Simulation summary

Crystal  Symmetry  System  Theory  Remark  Result  observed
GaAl2BN4  P3m1, trigonal  -  DFT (PBEsol)  -  lattice parameter a 3.014 angstrom; cell length c 9.763 angstrom; volumetric mass density 4.119 g/cm³; average nearest-neighbor distance 1.772 angstrom  -
Ge3C  P3m1, trigonal  uniaxial [11-20] strain of -2.4%  DFT (PBEsol)  -  V/N 16.9 Å3/atom  -
Cd2SnSiN4  Pc, monoclinic  +4.5% [010]/[001] shear strain  r2SCAN+rVV10  -  effective mass of electrons 0.15 mₑ  -
ScInGa2O6  P-3m1, trigonal  -  DFT (PBE)  without LO-TO splitting  top zone-centre optical mode 642 cm^-1  -
Ge2Sn3Si3  R3m, rhombohedral  1 GPa  PBE+D3(BJ)  -  density of states at the Fermi level 0.028 states/eV per atom  -
NbMo3N4  C2/m, monoclinic  +1% biaxial strain parallel to (010)  DFT (PBE)  -  V/N 10.4 Å3/atom  -
WMo3S3Se5  Pm, monoclinic  -  PBE+D3(BJ)  -  V/N 18.9 Å3/atom  -
rutile hafnia  -  -  GW (G₀W₀@PBE)  -  computed smallest valence-to-conduction band gap at the same k-point 5.754 eV  HfO2 (phase not stated): smallest direct gap 5.9 eV